Simulation summary

perovskite SrTiO3 with 1 Zr for Ti in 4 formula units, (001) film at +2% biaxial strain, space group P1, pseudocubic axes a ≤ b
functional: r²SCAN+rVV10
remark: this method missed its lab check; for one orientation of the dopants; the cell is polar, so this may be a frozen ferroelectric's response; r2SCAN+rVV10 missed a lab check of how strain shifts anatase's soft mode; omits the quantum motion that keeps real SrTiO3 non-polar
soft-mode share of the ionic permittivity along a: 0.13

(Pb + Ta)-doped rutile TiO2 (16-f.u. cell, Ti sites substituted with 1 Pb and 2 Ta), lowest arrangement found, stress-free, space group P1, the ideal rutile cell's axes a ≤ b
functional: r²SCAN+rVV10
remark: this method missed its lab check; the rutile cell can't hold a distortion that may lower it; the cell is polar, so this may be a frozen ferroelectric's response; the gap is narrow, which makes responses unsure; undoped rutile TiO2 comes out much too soft
soft-mode share of the ionic permittivity along a: 0.16
soft-mode share of the ionic permittivity along b: 0.12
soft-mode share of the ionic permittivity along c: 0.39

perovskite SrTiO3 with 1 Sc for Ti and 1 interstitial H in 8 formula units, lowest arrangement found, stress-free, space group P1, pseudocubic axes a ≤ b ≤ c
functional: LDA
remark: the same calculation in r2SCAN+rVV10 missed its lab check; the cell is polar, so this may be a frozen ferroelectric's response; omits the quantum motion that keeps real SrTiO3 non-polar
soft-mode share of the ionic permittivity along a: 0.23